First-principles data

We ran r2SCAN meta-GGA on Ba2V2Te2O11 (space group #11) and found that its shear modulus of elasticity is 23 GPa and its elastic modulus is 60 GPa. When Ba4PdIn2O8 (space group #139) is calculated with HSE06 hybrid DFT, the computed minimum direct band gap is 1.10 eV. We ran r2SCAN meta-GGA on YBiV2O8 (space group I-4m2) and found that its D_calc is 5.29 g/cc, its ΔE vs. competing phases is 5 meV atom⁻¹ and its E_coh per atom is 5.91 eV/atom. We ran r2SCAN meta-GGA on Re5PtB (space group #63) and found that its D_calc is 20.09 g/cc, its ΔE vs. competing phases is 183 meV atom⁻¹, its E_coh per atom is 7.05 eV/atom and its N(EF) is 0.68 per eV per atom. We ran HSE06 hybrid DFT on Ca2MgTeSe2 (space group #71) and found that its computed E_gap is 2.58 eV. When a (001) slab of Mg3HfBe2B26 (space group #2) is calculated with band alignment in G0W0 (on r²SCAN's bands) (remark: the crystal distorts in a learned potential), the G0W0 ionization potential of the most stable surface is 4.82 eV and the EA (G0W0) is 3.61 eV. We ran r²SCANh on Na4RuIr3Si4 (space group #111) and found that its V/N is 19.0 Å³/atom. When CeNb3O9 (space group Pna21) is calculated with r2SCAN meta-GGA, the V/N is 12.1 Å³/atom.